Formula & Case & Functional & Remark & Result \\
\hline
interstitial O in amorphous InGaZnO4 (cooled at 3 K/ps) & at a site where it rests at charge 0 as a peroxide ion, with O bonded to Ga at 2.04 Å, Zn at 2.13 Å, In at 2.27 Å, and O bonded to In at 2.16 Å, In at 2.20 Å, Fermi level at the conduction band minimum, against ½O2 & hybrid DFT (HSE06) & a learned potential made the glass; not checked against measurements, and a related check on crystals missed; one site in one model & formation energy (charge -2) -0.86 eV \\
CH$_2$OH adsorbate on ruthenium (10$\bar{1}$5) with ethylbenzene preadsorbed at an areal density of 1.8 nm⁻² & 1.69 nm² cell, PhEt: ethylbenzene & rev-vdW-DF2 & this method missed its lab check on clean surfaces & formation energy (against CH4(g), H2O(g) and H2(g)) 0.84 eV \\
MoF$_2$ on F-precovered Mo(110) (3.6 F/nm²) & A = 1.12 nm² & optB88-vdW//rev-vdW-DF2 & the same calculation in rev-vdW-DF2 missed its lab check on clean surfaces & formation energy (against Mo(s), HF(g) and H2(g)) -2.22 eV; change in adsorption energy from the clean surface (positive if weaker) -0.05 eV \\
NH$_2$ on Rh(111) at an initial Cp coverage of 1.9 nm⁻² & A = 1.57 nm² & RPBE//rev-vdW-DF2 & the same calculation in rev-vdW-DF2 missed its lab check on clean surfaces & formation energy (against NH3(g) and H2(g)) 0.27 eV \\